Calculated properties

Y₄Ir₃ in I4̄3d by DFT-r2SCAN -> formation energy -0.8 eV per atom
MgInGaF6 in Pnma by DFT-HSE06 -> computed energy gap 5.1 eV
MnFe5Al2 in P-4m2 by DFT-r2SCAN -> max. atomic moment 2.97 μB, magnetization 1.75 T, absolute spin polarisation at the Fermi level 42 %, lowest energy among non-FM spin configurations, referenced to FM 93 meV per magnetic atom
Ra₂Pa₂O₇ in Fd3̄m by DFT-HSE06 -> computed energy gap 2.5 eV
Li₄Mg₂GeSi₃Te₄S₈ in P1 by DFT-HSE06 -> computed energy gap 2.2 eV
Mg4TeSe2S in Pmm2 by DFT-HSE06 -> computed smallest valence-to-conduction band separation at the same k-point 2.41 eV, computed E_g (with SOC) 2.31 eV
CoNiSb in F4̄3m by DFT-r2SCAN -> formation energy 0.0 eV per atom
W₂IrN in P6̄m2 by DFT-r2SCAN -> volume per atom 13 Å3/atom
PbCd₂HfO₆ in R3 by DFT-r2SCAN -> crystallographic density D_x 8.64 g/cm³, ΔE vs. competing phases 48 meV per atom, cohesive energy 4.75 eV per atom
CsAs₂S₃ in Pmmn by r²SCAN+rVV10 -> net magnetic moment μ 0.0 μ_B/atom
Hf₂Zr₂WC₅ in C2/m by DFT-r2SCAN -> crystallographic density D_x 10.71 g/cm³, ΔE vs. competing phases 59 meV per atom, cohesive energy 7.83 eV per atom, DOS at the Fermi level 0.28 per eV per atom
Ir₂In₃ in P3̄m1 by r²SCAN+rVV10 -> net magnetic moment μ 0.0 μ_B/atom
Bi₁₃O₂₀ in I23 by DFT-r2SCAN -> bulk modulus B 57 GPa
Sc7Ti22TaW3N33 in Cm, (310) surface by DFT-r2SCAN -> surface energy γ 2.2 J/m^2
ScCuSn in F4̄3m by DFT-r2SCAN -> bulk modulus B 94 GPa
Hf3In2N2 in C2/m by DFT-r2SCAN -> computed energy gap 0.0 eV
YAuGe in P63mc, (10-12) surface by RPBE -> RPBE ΔE_ads(*H) -0.43 eV, ΔE_ads(CH₃) at the RPBE level 0.47 eV, ΔE_H* − ΔE_CH₃* from RPBE -0.90 eV
Ba3MgAu5 in P-62m by the RPA on formation and cohesion (on r²SCAN's orbitals) -> compound formation energy from RPA total energies -0.67 eV per atom, cohesive energy in the random-phase approximation 3.25 eV per atom
NiZn2 in Cmm2, (001) surface by RPBE (remark: on the Ni side of (001), next to Ni) -> RPBE energy barrier for dissociative chemisorption of H₂(g) 0.10 eV, dissociation barrier of adsorbed H₂ (RPBE) 0.21 eV, RPBE transition-state energy for H₂ dissociation 0.10 eV
(1 0 0)-oriented BaLa₂O₄ surface in Fd3̄m by G₀W₀@r²SCAN, with the vacuum from r²SCAN -> ionisation potential of the most stable crystal face from one-shot GW 5.16 eV, electron affinity χ at the G_0W_0 level -0.05 eV
Ta₃SnC₂ in P6₃/mmc by DFT-r2SCAN -> formation energy -0.5 eV per atom
(0 1 1)-oriented orthorhombic CsSnBr₃ surface by r²SCAN+rVV10 (remark: perhaps lowered by a distortion) -> surface energy γ 0.2 J/m^2
Mo₁₅Sn₂Bi₂ in P4/mmm by r²SCAN+rVV10 -> net magnetic moment μ 0.0 μ_B/atom
SrAgCuSiSe₄ in I4̄ by DFT-HSE06 -> computed energy gap 1.5 eV